{"compound": "NbMo5W2", "space_group": "P-4m2", "method": "GGA-PBEsol", "remark": "doubtful", "ΔH_mix relative to Nb3W (Pm-3n) and Mo3W (Pm-3n) [meV/atom]": -16.95}
{"compound": "NbMo2W", "space_group": "Ama2", "method": "AM05", "remark": "doubtful: it includes the strain energy of another functional's geometry", "ΔH_mix relative to Nb3W (Pm-3n) and Mo3W (Pm-3n) [meV/atom]": -27.49}